{"compound": "LiTaO₃", "space_group": "#63", "system": "ε_biax = -1% in the (100) plane", "method": "HSE06 hybrid DFT", "calculated bandgap energy [eV]": 5.29, "experiment": "unstrained LiTaO3 (R3c): band gap = 4.7 eV"}
{"compound": "SnCu", "space_group": "#123", "system": "at the lattice parameters of AlCu", "method": "DFT (PBE)", "mean NN distance [Å]": 2.631, "avg. NN distance at the Sn site (12 neighbors) [Å]": 2.694}